Simulation summary

regular near-interface Si–Si bond in SiO2/Si(001) model 2, 1.9 Å into the Si from interface 1, total charge 0, reaction: Si-Si + H2O → Si-OH + H-Si by HISS (remark: one path at one site in one model; not checked against measurements) -> ΔEIS vs. neutral site + H2O(g) -0.02 eV, TS energy referenced to the separated reactants, neutral site and gas-phase H2O 1.95 eV, ΔEFS vs. neutral site + H2O(g) -0.58 eV
an O vacancy near the interface of SiO2 on the polar faces of 4H-SiC, 0.9 Å into the amorphous SiO2 from interface 1, the Si face, (0001), of 4H-SiC against SiO2, total charge 0, reaction: Si-Si + H2O → Si-OH + H-Si by HISS (remark: one path at one site in one model; the bonds that change differ from those named; an end point may not be fully relaxed; not checked against measurements) -> ΔEIS vs. neutral site + H2O(g) -0.23 eV, ΔEFS vs. neutral site + H2O(g) -0.71 eV
O vacancy near the interface of SiO2 on the polar faces of GaN, 6.1 Å into the amorphous SiO2 from interface 1, the Ga face, (0001), of GaN against SiO2, total charge 0, reaction: Si-Si + H2O → Si-OH + H-Si by DFT (r2SCAN) (remark: one path at one site in one model; may include a change elsewhere in the stack; not checked against measurements) -> ΔEIS vs. neutral site + H2O(g) -0.20 eV, TS energy referenced to the separated reactants, neutral site and gas-phase H2O 0.75 eV, ΔEFS vs. neutral site + H2O(g) -2.80 eV
normal Al-O bond near the interface of a-HfO2 on a-Al2O3, 0.3 Å into the amorphous Al2O3 from interface 2, total charge 0, reaction: Al-O + H2O → Al-OH + H-O by HISS (remark: one path at one site in one model; not checked against measurements) -> ΔEIS vs. neutral site + H2O(g) 0.24 eV, TS energy referenced to the separated reactants, neutral site and gas-phase H2O 1.08 eV, ΔEFS vs. neutral site + H2O(g) 0.95 eV
normal Al-O bond near the interface of a-Al2O3 on a-In3GaZn2O8, 2.8 Å into the amorphous Al2O3 from interface 2, total charge 0, reaction: Al-O + H2O → Al-OH + H-O by HISS (remark: one path at one site in one model; the bonds that change differ from those named; may include a change elsewhere in the stack; not checked against measurements) -> ΔEIS vs. neutral site + H2O(g) 0.10 eV, TS energy referenced to the separated reactants, neutral site and gas-phase H2O 0.52 eV, ΔEFS vs. neutral site + H2O(g) 0.31 eV
regular Si-Si bond near the SiO2/Si0.75Ge0.25(001) interface with Si0.75Ge0.25 strained to Si, 1.6 Å into the Si0.75Ge0.25 from interface 1, total charge 0, reaction: among the atoms of Si-Si + H2O, a step that breaks Si-Si and O-H and forms Si-O, Si-H and Si-O by DFT (r2SCAN) (remark: one path at one site in one model; not checked against measurements) -> ΔEIS vs. neutral site + H2O(g) -0.28 eV, ΔEFS vs. neutral site + H2O(g) -0.01 eV
regular Ge-Ge bonding site near the interface of Ge(001) with GeO2, 1.1 Å into the Ge from interface 1, total charge 0, reaction: Ge-Ge + H2O → Ge-OH + H-Ge by DFT (r2SCAN) (remark: one path at one site in one model; an end point may not be fully relaxed; not checked against measurements) -> ΔEIS vs. neutral site + H2O(g) -0.17 eV, TS energy referenced to the separated reactants, neutral site and gas-phase H2O 2.36 eV, ΔEFS vs. neutral site + H2O(g) 1.36 eV
normal Zn-O bond near the interface of a-Al2O3 on a-InGaZn4O7, 0.1 Å into the amorphous InGaZn4O7 from interface 2, total charge 0, reaction: Zn-O + H2O → Zn-OH + H-O by RPBE (remark: one path at one site in one model; the bonds that change differ from those named; an end point may not be fully relaxed; not checked against measurements) -> ΔEIS vs. neutral site + H2O(g) 1.16 eV
a regular Si-N bond near the interface of Si3N4 on Si(001), 0.5 Å into the Si from interface 1, total charge 0, reaction: Si-N + H2O → Si-OH + H-N by HISS (remark: one path at one site in one model; the start is hardly a minimum; not checked against measurements) -> ΔEIS vs. neutral site + H2O(g) 0.87 eV